Calculated properties

Y2SbTe (No. 166)
functional: LDA
density of states within about 0.2 eV of the Fermi energy: 0.384 states/eV per atom
mean carrier speed at the Fermi energy: 6.970 10⁵ m/s

Nb4C3N (Cmmm), on the lattice of Hf4C3N
functional: HSE
density of states within about 0.2 eV of the Fermi energy: 0.242 states/eV per atom

Si4CGe3 (P-4m2)
functional: r²SCAN-L
density of states within about 0.2 eV of the Fermi energy: 0.032 states/eV per atom

RuVMo4 (No. 123)
functional: GGA-PBEsol
density of states within about 0.2 eV of the Fermi energy: 0.933 states/eV per atom
Voigt–Reuss–Hill shear modulus: 105.5 GPa
VRH-averaged elastic modulus E: 280.1 GPa
elastic modulus C11: 430.2 GPa
elastic modulus C12: 174.8 GPa
elastic modulus C13: 199.9 GPa